[HISS+SOC] Rb2TiWN4 in I-4, +1% biaxial strain in the (001) plane: cell volume per atom = 19 Å³ per atom
[mBEEF] IrPd2 in I4/mmm: cell volume per atom = 14 Å³ per atom